DFT results

Crystal & Symmetry & Case & Method & Frequency of the lowest Γ-point optical mode (negative values denote imaginary frequencies) [cm-1] \\
\hline
Rb$_{4}$HClBr$_{2}$ & #10 & uniaxial strain ε = -2% along [001] & CHGNet 0.3.0+D3(BJ) (machine-learned potential) & 29.05 \\